Calculated properties

In2AsBi [I-42d] | PET-MAD-S 1.6+D3(BJ) (machine-learned potential) | Hill-averaged shear modulus G$_H$ 21.43 GPa | Young's modulus E in the Hill approximation 55.81 GPa | C11 64.67 GPa | C12 37.85 GPa | C13 38.12 GPa | C33 66.01 GPa
CrSnO4 [Cmmm] | PBEsol | cell volume per atom 10.8 Å^3/atom
Ge2N2O [Cmc21], -1% uniaxial strain along [010] | HSE06 | computed bandgap 4.44 eV
TaW$_3$C$_2$N$_2$ [P3m1, #156] | HSE06 (remark: doubtful: it includes the strain energy of another functional's geometry) | formation energy -0.21 eV/atom